First-principles data

According to binary-encounter-Bethe (BEB) theory on G0W0 levels//ωB97X-D3(BJ), gaseous BOBr (name: bromooxoboron) (remark: not checked against measurements) has an electron-impact ionization rate coefficient (Maxwellian electrons, kT = 2 eV) of 7.1e-17 m³/s, an electron-impact ionization rate coefficient (Maxwellian electrons, kT = 3 eV) of 8.3e-16 m³/s, an electron-impact ionization rate coefficient (Maxwellian electrons, kT = 5 eV) of 6.8e-15 m³/s and an electron-impact ionization rate coefficient (Maxwellian electrons, kT = 10 eV) of 4.1e-14 m³/s.

At the binary-encounter-Bethe (BEB) theory on Hartree-Fock orbitals with an ωB97M-V threshold level, gaseous Sc(OH)(OEt)2 (name: diethoxo(hydroxo)scandium) (remark: not checked against measurements) shows an electron-impact ionization rate coefficient (Maxwellian electrons, kT = 2 eV) of 2.9e-16 m³/s, an electron-impact ionization rate coefficient (Maxwellian electrons, kT = 3 eV) of 2.7e-15 m³/s, an electron-impact ionization rate coefficient (Maxwellian electrons, kT = 5 eV) of 2e-14 m³/s and an electron-impact ionization rate coefficient (Maxwellian electrons, kT = 10 eV) of 1.1e-13 m³/s.

According to binary-encounter-Bethe (BEB) theory on G0W0 levels//ωB97X-D3(BJ), gaseous OF (name: oxygen monofluoride) (remark: not checked against measurements) has an electron-impact ionization rate coefficient (Maxwellian electrons, kT = 2 eV) of 9.7e-18 m³/s, an electron-impact ionization rate coefficient (Maxwellian electrons, kT = 3 eV) of 1.4e-16 m³/s, an electron-impact ionization rate coefficient (Maxwellian electrons, kT = 5 eV) of 1.4e-15 m³/s and an electron-impact ionization rate coefficient (Maxwellian electrons, kT = 10 eV) of 1.1e-14 m³/s.

At the binary-encounter-Bethe (BEB) theory on G0W0 levels//ωB97X-D3(BJ) level, gaseous MoCl4(OtBu) (name: (tert-butoxo)tetrachloromolybdenum) (remark: not checked against measurements) shows an electron-impact ionization rate coefficient (Maxwellian electrons, kT = 2 eV) of 6.8e-16 m³/s, an electron-impact ionization rate coefficient (Maxwellian electrons, kT = 3 eV) of 6.1e-15 m³/s, an electron-impact ionization rate coefficient (Maxwellian electrons, kT = 5 eV) of 4.2e-14 m³/s and an electron-impact ionization rate coefficient (Maxwellian electrons, kT = 10 eV) of 2.2e-13 m³/s.

According to binary-encounter-Bethe (BEB) theory on G0W0 levels//ωB97X-D3(BJ), gaseous MgH(iPr) (name: hydrido(isopropyl)magnesium) (remark: not checked against measurements) has an electron-impact ionization rate coefficient (Maxwellian electrons, kT = 2 eV) of 6e-16 m³/s, an electron-impact ionization rate coefficient (Maxwellian electrons, kT = 3 eV) of 4.1e-15 m³/s, an electron-impact ionization rate coefficient (Maxwellian electrons, kT = 5 eV) of 2.3e-14 m³/s and an electron-impact ionization rate coefficient (Maxwellian electrons, kT = 10 eV) of 1.1e-13 m³/s.

According to binary-encounter-Bethe (BEB) theory on G0W0 levels//ωB97X-D3(BJ), gaseous CO (name: carbon monoxide) (remark: not checked against measurements) has an electron-impact ionization rate coefficient (Maxwellian electrons, kT = 2 eV) of 9e-18 m³/s, an electron-impact ionization rate coefficient (Maxwellian electrons, kT = 3 eV) of 1.5e-16 m³/s, an electron-impact ionization rate coefficient (Maxwellian electrons, kT = 5 eV) of 1.6e-15 m³/s and an electron-impact ionization rate coefficient (Maxwellian electrons, kT = 10 eV) of 1.3e-14 m³/s.

According to binary-encounter-Bethe (BEB) theory on G0W0 levels//ωB97X-D3(BJ), gaseous C3F6 (name: hexafluoropropene) (remark: not checked against measurements) has an electron-impact ionization rate coefficient (Maxwellian electrons, kT = 2 eV) of 5e-17 m³/s, an electron-impact ionization rate coefficient (Maxwellian electrons, kT = 3 eV) of 5.8e-16 m³/s, an electron-impact ionization rate coefficient (Maxwellian electrons, kT = 5 eV) of 5.8e-15 m³/s and an electron-impact ionization rate coefficient (Maxwellian electrons, kT = 10 eV) of 4.5e-14 m³/s.

At the binary-encounter-Bethe (BEB) theory on G0W0 levels//ωB97X-D3(BJ) level, gaseous RhMe(CO) (name: carbonyl(methyl)rhodium) (remark: not checked against measurements) shows an electron-impact ionization rate coefficient (Maxwellian electrons, kT = 2 eV) of 9e-16 m³/s, an electron-impact ionization rate coefficient (Maxwellian electrons, kT = 3 eV) of 5.2e-15 m³/s, an electron-impact ionization rate coefficient (Maxwellian electrons, kT = 5 eV) of 2.6e-14 m³/s and an electron-impact ionization rate coefficient (Maxwellian electrons, kT = 10 eV) of 1.1e-13 m³/s.

According to binary-encounter-Bethe (BEB) theory on G0W0 levels//ωB97X-D3(BJ), gaseous POBr3 (name: tribromooxophosphorus) (remark: not checked against measurements) has an electron-impact ionization rate coefficient (Maxwellian electrons, kT = 2 eV) of 3.3e-16 m³/s, an electron-impact ionization rate coefficient (Maxwellian electrons, kT = 3 eV) of 3.1e-15 m³/s, an electron-impact ionization rate coefficient (Maxwellian electrons, kT = 5 eV) of 2.2e-14 m³/s and an electron-impact ionization rate coefficient (Maxwellian electrons, kT = 10 eV) of 1.2e-13 m³/s.

According to binary-encounter-Bethe (BEB) theory on G0W0 levels//ωB97X-D3(BJ), gaseous Au(PMe3) (name: (trimethylphosphine)gold) (remark: not checked against measurements) has an electron-impact ionization rate coefficient (Maxwellian electrons, kT = 2 eV) of 2.3e-15 m³/s, an electron-impact ionization rate coefficient (Maxwellian electrons, kT = 3 eV) of 1e-14 m³/s, an electron-impact ionization rate coefficient (Maxwellian electrons, kT = 5 eV) of 4.4e-14 m³/s and an electron-impact ionization rate coefficient (Maxwellian electrons, kT = 10 eV) of 1.8e-13 m³/s.

According to binary-encounter-Bethe (BEB) theory on G0W0 levels//ωB97X-D3(BJ), gaseous AlMe(O2CH) (name: (formato)(methyl)aluminium) (remark: not checked against measurements) has an electron-impact ionization rate coefficient (Maxwellian electrons, kT = 2 eV) of 5.2e-16 m³/s, an electron-impact ionization rate coefficient (Maxwellian electrons, kT = 3 eV) of 3.1e-15 m³/s, an electron-impact ionization rate coefficient (Maxwellian electrons, kT = 5 eV) of 1.7e-14 m³/s and an electron-impact ionization rate coefficient (Maxwellian electrons, kT = 10 eV) of 8e-14 m³/s.

According to binary-encounter-Bethe (BEB) theory on G0W0 levels//ωB97X-D3(BJ), gaseous SiMe(NC4H8) (name: methyl(pyrrolidino)silicon) (remark: not checked against measurements) has an electron-impact ionization rate coefficient (Maxwellian electrons, kT = 2 eV) of 9.1e-16 m³/s, an electron-impact ionization rate coefficient (Maxwellian electrons, kT = 3 eV) of 5.9e-15 m³/s, an electron-impact ionization rate coefficient (Maxwellian electrons, kT = 5 eV) of 3.3e-14 m³/s and an electron-impact ionization rate coefficient (Maxwellian electrons, kT = 10 eV) of 1.5e-13 m³/s.

According to binary-encounter-Bethe (BEB) theory on G0W0 levels//ωB97X-D3(BJ), gaseous VBr2 (name: vanadium dibromide) (remark: not checked against measurements) has an electron-impact ionization rate coefficient (Maxwellian electrons, kT = 2 eV) of 4.2e-16 m³/s, an electron-impact ionization rate coefficient (Maxwellian electrons, kT = 3 eV) of 3.4e-15 m³/s, an electron-impact ionization rate coefficient (Maxwellian electrons, kT = 5 eV) of 2.1e-14 m³/s and an electron-impact ionization rate coefficient (Maxwellian electrons, kT = 10 eV) of 9.9e-14 m³/s.

According to binary-encounter-Bethe (BEB) theory on G0W0 levels//ωB97X-D3(BJ), gaseous IrCp(CNMe) (name: (cyclopentadienyl)(methyl isocyanide)iridium) (remark: not checked against measurements; a ground state's spin is unsure) has an electron-impact ionization rate coefficient (Maxwellian electrons, kT = 2 eV) of 2.9e-15 m³/s, an electron-impact ionization rate coefficient (Maxwellian electrons, kT = 3 eV) of 1.4e-14 m³/s, an electron-impact ionization rate coefficient (Maxwellian electrons, kT = 5 eV) of 6.1e-14 m³/s and an electron-impact ionization rate coefficient (Maxwellian electrons, kT = 10 eV) of 2.4e-13 m³/s.

At the binary-encounter-Bethe (BEB) theory on Hartree-Fock orbitals with an ωB97M-V threshold level, gaseous W(CO)5(thf) (name: pentacarbonyl(tetrahydrofuran)tungsten) (remark: not checked against measurements; its ionization threshold is unsure) shows an electron-impact ionization rate coefficient (Maxwellian electrons, kT = 2 eV) of 1.5e-15 m³/s, an electron-impact ionization rate coefficient (Maxwellian electrons, kT = 3 eV) of 8e-15 m³/s, an electron-impact ionization rate coefficient (Maxwellian electrons, kT = 5 eV) of 3.9e-14 m³/s and an electron-impact ionization rate coefficient (Maxwellian electrons, kT = 10 eV) of 1.9e-13 m³/s.

At the binary-encounter-Bethe (BEB) theory on G0W0 levels//ωB97X-D3(BJ) level, gaseous Ru(CNMe) (name: (methyl isocyanide)ruthenium) (remark: not checked against measurements) shows an electron-impact ionization rate coefficient (Maxwellian electrons, kT = 2 eV) of 3e-15 m³/s, an electron-impact ionization rate coefficient (Maxwellian electrons, kT = 3 eV) of 1.3e-14 m³/s, an electron-impact ionization rate coefficient (Maxwellian electrons, kT = 5 eV) of 4.8e-14 m³/s and an electron-impact ionization rate coefficient (Maxwellian electrons, kT = 10 eV) of 1.7e-13 m³/s.